Crystal  Case  Theory  Transition-state Bader charge of the reacting W atom [e]  Transition-state Bader charge of the reacting Mo atom [e]
bare W(110)  reaction [C5H4N]* + Mo(NtBu)2(NMe2)2 → NMe2* + [C5H4N]Mo(NtBu)2(NMe2)* (Mo(NtBu)2(NMe2)2 = bis(tert-butylimido)bis(dimethylamido)molybdenum) at a full inhibitor layer of pyridine (bound by pyridine → C5H4N* + ½ H2; 4.7 per nm²), less one molecule per cell,, 1.48 nm² cell  r2SCAN+rVV10  0.12  2.25